{"compound": "Zn2CoLa6", "space_group": "P-62m, hexagonal", "system": "substitutional Au on the Zn site (AuZn), 1 in 6", "method": "HSE12s", "density of states within about 0.4 eV of the Fermi energy [states/eV per atom]": 1.033}
{"compound": "Pt2HfSSe5", "space_group": "P3m1, trigonal", "method": "rVV10", "density of states within about 0.4 eV of the Fermi energy [states/eV per atom]": 0.161}
{"compound": "Cs2NbBr2I4", "space_group": "I4/mmm", "system": "Fe substituting for Nb, 1 in 4", "method": "r2SCAN meta-GGA", "density of states within about 0.4 eV of the Fermi energy [states/eV per atom]": 0.173, "spin polarisation in the vicinity of the Fermi level [%]": -87.02, "total magnetic moment per cell [μB]": 3, "maximum site-projected spin moment [μB]": 3.924}
{"compound": "FeIr3Rh12", "space_group": "P4/mmm", "system": "Ag substituting for Rh (site 1 of 5), 8.33% Ag", "method": "HSE03", "density of states within about 0.4 eV of the Fermi energy [states/eV per atom]": 0.864, "spin polarisation in the vicinity of the Fermi level [%]": -1.38, "total magnetic moment per cell [μB]": 5.584, "maximum site-projected spin moment [μB]": 3.679}
{"compound": "WNaCs2F6", "space_group": "Fm-3m, cubic", "system": "substitutional Rb on the Cs site (RbCs), 1 in 6", "method": "r2SCAN meta-GGA", "remark": "doubtful: the average over energy may be far from the value at the Fermi level itself, and can even change the other way", "density of states within about 0.4 eV of the Fermi energy [states/eV per atom]": 0.834}
{"compound": "Ga3AuCa4", "space_group": "Pmm2, orthorhombic", "method": "r2SCAN meta-GGA", "density of states within about 0.4 eV of the Fermi energy [states/eV per atom]": 0.614}
{"compound": "Pd8SnAs2", "space_group": "P-1", "system": "Cd substituting for Pd (13-fold site), 1 in 24", "method": "HSE06 hybrid DFT", "density of states within about 0.4 eV of the Fermi energy [states/eV per atom]": 0.264}
{"compound": "Sn2AuLa5", "space_group": "Pbam, orthorhombic", "method": "AM05", "density of states within about 0.4 eV of the Fermi energy [states/eV per atom]": 1.073}
{"compound": "Al5Mo", "space_group": "R-3c, rhombohedral", "method": "HISS", "density of states within about 0.4 eV of the Fermi energy [states/eV per atom]": 0.198}
{"compound": "PdAuAg6", "space_group": "P-6m2", "system": "Cu substituting for Au, 1 in 6", "method": "DFT-LDA", "density of states within about 0.4 eV of the Fermi energy [states/eV per atom]": 0.270}
{"compound": "CoV3", "space_group": "Pm-3n, cubic", "method": "r²SCAN+rVV10+SOC", "density of states within about 0.4 eV of the Fermi energy [states/eV per atom]": 0.933}
{"compound": "Ni3Pt4Hf", "space_group": "C2/m, monoclinic", "system": "substitutional Co on the Ni site (CoNi) (next to 4 Ni and 8 Pt), 1 in 12", "method": "DFT (PBEsol)", "remark": "doubtful: it relaxed to a cell whose proportions differ from the given one's by over 8%", "density of states within about 0.4 eV of the Fermi energy [states/eV per atom]": 1.101, "spin polarisation in the vicinity of the Fermi level [%]": -28.58, "total magnetic moment per cell [μB]": 7.109, "maximum site-projected spin moment [μB]": 1.932}
{"compound": "SrPdAuGa2", "space_group": "Cmme", "system": "Pt substituting for Pd, 1 in 6", "method": "HSE06 hybrid DFT", "density of states within about 0.4 eV of the Fermi energy [states/eV per atom]": 0.394}
{"compound": "CuRuW2Nb4", "space_group": "R-3m, rhombohedral", "system": "substitutional Ta on the W site (TaW), 1 in 8", "method": "DFT (PBEsol)", "density of states within about 0.4 eV of the Fermi energy [states/eV per atom]": 0.609}
{"compound": "Pd6FeHf", "space_group": "P63/mmc, hexagonal", "method": "DFT-LDA", "density of states within about 0.4 eV of the Fermi energy [states/eV per atom]": 0.688, "spin polarisation in the vicinity of the Fermi level [%]": -30.54, "maximum site-projected spin moment [μB]": 3.214}
{"compound": "Ru2Ti5C3", "space_group": "R-3m, rhombohedral", "system": "neutral Ru-site vacancy (VRu), 40-atom cell", "method": "r²SCAN+SOC", "density of states within about 0.4 eV of the Fermi energy [states/eV per atom]": 0.503}
{"compound": "Ga6Rh4Y", "space_group": "P-6m2, hexagonal", "system": "substitutional Au on the Rh site (AuRh) (10-fold site), 1 in 12", "method": "DFT (PBEsol)", "density of states within about 0.4 eV of the Fermi energy [states/eV per atom]": 0.414}
{"compound": "NbZrPb2O6", "space_group": "R3m, rhombohedral", "method": "optB88-vdW", "density of states within about 0.4 eV of the Fermi energy [states/eV per atom]": 0.365}
{"compound": "Nb3Ir4Zn", "space_group": "P4/mmm", "method": "r2SCAN meta-GGA", "density of states within about 0.4 eV of the Fermi energy [states/eV per atom]": 0.743}
{"compound": "Sr4Ni4Sn7Si", "space_group": "Cm", "method": "SOGGA11", "density of states within about 0.4 eV of the Fermi energy [states/eV per atom]": 0.484}
{"compound": "In2S", "space_group": "R-3m", "system": "Pb substituting for In (3-fold site), 1 in 16", "method": "MS0", "density of states within about 0.4 eV of the Fermi energy [states/eV per atom]": 0.319}
{"compound": "Sc5SeS4", "space_group": "R-3m, rhombohedral", "system": "substitutional Br on the Se site (BrSe), 1 in 4", "method": "HSE06 hybrid DFT", "density of states within about 0.4 eV of the Fermi energy [states/eV per atom]": 0.426}
{"compound": "PtIr8", "space_group": "I4/mmm, tetragonal", "method": "SG4", "density of states within about 0.4 eV of the Fermi energy [states/eV per atom]": 1.028}
{"compound": "Mg2Fe3P", "space_group": "R-3m", "method": "DFT (PBEsol)", "remark": "not the ground state", "density of states within about 0.4 eV of the Fermi energy [states/eV per atom]": 0.775, "spin polarisation in the vicinity of the Fermi level [%]": -34.58, "maximum site-projected spin moment [μB]": 1.634}
{"compound": "fluorite-type PtAl2", "space_group": "Fm-3m", "system": "Bi at the Al position, 1 in 16", "method": "HISS", "density of states within about 0.4 eV of the Fermi energy [states/eV per atom]": 0.327}
{"compound": "Pt4S2Se3Te3", "space_group": "Pm", "system": "neutral Pt vacancy (site 2 of 4), 24-atom cell", "method": "rev-vdW-DF2", "density of states within about 0.4 eV of the Fermi energy [states/eV per atom]": 0.348}
{"compound": "Fe4Y3Si4", "space_group": "I-42m, tetragonal", "method": "DFT-LDA", "density of states within about 0.4 eV of the Fermi energy [states/eV per atom]": 0.868}
{"compound": "FeVP", "space_group": "Pnma, orthorhombic", "method": "DFT (PBEsol)", "density of states within about 0.4 eV of the Fermi energy [states/eV per atom]": 0.824}
{"compound": "Pb3InZr5", "space_group": "P63/mcm, hexagonal", "system": "substitutional Ge on the In site (GeIn), 1 in 4", "method": "r²SCAN+rVV10", "density of states within about 0.4 eV of the Fermi energy [states/eV per atom]": 0.614}
{"compound": "BiIrBa2N", "space_group": "P4/mmm, tetragonal", "system": "substitutional Pt on the Ir site (PtIr), 1 in 6", "method": "HSE06 hybrid DFT", "density of states within about 0.4 eV of the Fermi energy [states/eV per atom]": 0.221}
{"compound": "Sn3Zn3Ta2ZrMg3", "space_group": "P-1, triclinic", "method": "r2SCAN meta-GGA", "density of states within about 0.4 eV of the Fermi energy [states/eV per atom]": 0.477, "Voigt–Reuss–Hill shear modulus [GPa]": 54.66, "isotropic Young's modulus in the Voigt–Reuss–Hill (VRH) scheme [GPa]": 138.2, "maximum zone-centre vibrational frequency of the computational cell [cm^-1]": 319.8, "mixing energy relative to MgZrZnSn and MgTaZnSn in the Pmmm structure [meV/atom]": 2.226, "Poisson's ratio (Voigt–Reuss–Hill average)": 0.264}
{"compound": "Nb2Zr3Hf3N8", "space_group": "C2/m, monoclinic", "system": "neutral C interstitial defect (C_i), 48-atom cell", "method": "r2SCAN meta-GGA", "density of states within about 0.4 eV of the Fermi energy [states/eV per atom]": 0.295}